Calculated properties

Task: estimate the PW91 result for Ca2AuGaO4 in P4/mmm.
Answer: density of states within about 0.2 eV of the Fermi level 0.147 states/eV per atom

Q: What does revTPSS give for AlCoNi in P3m1?
A: The density of states within about 0.2 eV of the Fermi level is 1.000 states/eV per atom, the mean Fermi velocity is 2.824 10⁵ m/s, the spin polarisation near the Fermi level is -59.02 % and the largest spin moment on one atom is 1.323 μB.